Computed values

C11b WSi$_{2}$ (103)[010] symmetric tilt grain boundary containing interstitial H, 1.00 nm² per solute atom | DFT-PBEsol (remark: not checked against measurements) | ground-state-site segregation energy from an interstitial site in bulk WSi$_{2}$ (negative if energetically favourable) -0.16 eV